Calculated properties

We ran transition-state theory on rev-vdW-DF2//r²SCAN+rVV10 on the reaction O-[C6H15Si]* + HfCl4 → O-HfCl3* + [C6H15Si]Cl at a full inhibitor layer of butyl(dimethylamino)dimethylsilane (bound by SiMe2(nBu)(NMe2) + H* → SiC6H15* + C2H7N; 2.1 per nm²), less one molecule per cell, on amorphous SiO2 surface with an OH density of 4.1 nm⁻² (1.45 nm² slab cell, gas phase at 10 Pa) (remark: not checked against measurements; one patch of a glass that a learned potential made; the slab has a lower form; with estimated vibrations) and found that its log10(k/s⁻¹) from the adsorbed state at 250 °C is -1.9.

When the reaction O-H* + Ru(tmm)(CO)3 → O-Ru(CO)3(tmm·H)* (Ru(tmm)(CO)3 = tricarbonyl(trimethylenemethane)ruthenium) at a full inhibitor layer of butylphosphonic acid (bound by BuPO3H2 + OH* → PC4H10O3* + H2O; 5.4 per nm²), less one molecule per cell, on amorphous Al2O3 with 7.2 OH per nm² (1.11 nm² cell, gas at 10 Pa) is calculated with transition-state theory on HSE06-D3(BJ)//r²SCAN+rVV10 (remark: not checked against measurements; from a constrained structure, not a true saddle; one patch of a glass that a learned potential made; the reference layer relaxed to a lower form; the slab has a lower form; with estimated vibrations), the log10(k/s⁻¹) from the adsorbed state at 250 °C is -57.7.

When the reaction N-H* + MoO2Cl2 → N-MoO2Cl* + HCl at a full inhibitor layer of 1,2-ethanedithiol (bound by ethanedithiol + NH2* → C2H5S2* + NH3; 3.4 per nm²), less one molecule per cell, on amorphous Si3N4 with 4.3 NH2 and 4.3 NH per nm² (1.16 nm² cell, gas at 10 Pa) is calculated with transition-state theory on HSE06-D3(BJ)//r²SCAN+rVV10 (remark: not checked against measurements; an unconfirmed saddle; its edge-sharing tetrahedra may be unusually reactive; one patch of a glass that a learned potential made; the reference layer relaxed to a lower form; the slab has a lower form; with estimated vibrations), the log10(k/s⁻¹) from the adsorbed state at 400 °C is 5.7.

We ran transition-state theory on rev-vdW-DF2//r²SCAN+rVV10 on the reaction [CHO2]* + HfCp(NMe2)3 → NMe2* + [CHO2]Hf(C5H5)(NMe2)2* (HfCp(NMe2)3 = (cyclopentadienyl)tris(dimethylamido)hafnium) at a full inhibitor layer of HCOOH (bound by HCOOH → CHO2* + ½ H2; 7.4 per nm²) on W(110) (clean surface) (1.48 nm² slab cell, gas phase at 10 Pa) (remark: not checked against measurements; from a constrained structure, not a true saddle; with estimated vibrations) and found that its log10(k/s⁻¹) from the adsorbed state at 250 °C is -37.7.

We ran transition-state theory on rev-vdW-DF2//r²SCAN+rVV10 on the reaction [C4H7O]* + Hf(NEtMe)4 → NEtMe* + [C4H7O]Hf(NEtMe)3* (Hf(NEtMe)4 = tetrakis(ethylmethylamido)hafnium) at a full inhibitor layer of butanal (bound by butanal → C4H7O* + ½ H2; 3.8 per nm²), less one molecule per cell, on Ru(0001) (clean surface) (1.57 nm² slab cell, gas phase at 10 Pa) (remark: not checked against measurements; with estimated vibrations) and found that its log10(k/s⁻¹) from the adsorbed state at 250 °C is -0.5.

We ran transition-state theory on optB88-vdW//r²SCAN+rVV10 on the reaction HfCl4 → HfCl3* + Cl* at a full inhibitor layer of butylamine (bound by BuNH2 + OH* → C4H10N* + H2O; 4.2 per nm²), less one molecule per cell, on amorphous HfO2 surface with an OH density of 6.7 nm⁻² (1.19 nm² slab cell, gas phase at 10 Pa) (remark: not checked against measurements; an unconfirmed saddle; one patch of a glass that a learned potential made; with estimated vibrations) and found that its log10(k/s⁻¹) from the adsorbed state at 250 °C is 8.5.